Calculated properties

TASK on r2SCAN+rVV10 geometries run on HfS₂, P-3m1 phase, with 11.1% of Hf replaced by Re (1.7 × 10^21 cm^-3), neutral dopants periodically arranged in the layered bulk, cell fixed to the undoped r2SCAN+rVV10 one, spin-orbit interaction omitted (remark: not checked against measurements) finished: magnetic moment per dopant = 3 μB, magnetic moment on Re = 2.42 μB, magnetic moment on Re's neighbors = 0.09 μB